harmonic transition-state theory on RPBE//rev-vdW-DF2 predicts that the reaction cyclo[CCHCHCHCHCH]* → cyclo[CCCHCHCHCH]* + H* on Al-terminated RuAl(100) has a log10 of the rate constant of the forward reaction in s⁻¹ at 200 °C of -1.1, a log10 of the rate constant of the forward reaction in s⁻¹ at 300 °C of 1.3, a log10 of the rate constant of the forward reaction in s⁻¹ at 400 °C of 3.0 and a log10 of the reverse reaction rate per site in s⁻¹ at unit coverages and 300 °C of 3.7.

harmonic transition-state theory on r2SCAN+rVV10//rev-vdW-DF2 gives CH3C(CH2)CH2* → CH3C(CH)CH2* + H* on the Al-terminated Al3Ta(110) surface (remark: the same calculation in rev-vdW-DF2 missed its lab check on barriers) a log10 of the rate constant of the forward reaction in s⁻¹ at 200 °C of -1.2, a log10 of the rate constant of the forward reaction in s⁻¹ at 300 °C of 1.3 and a log10 of the rate constant of the forward reaction in s⁻¹ at 400 °C of 3.1.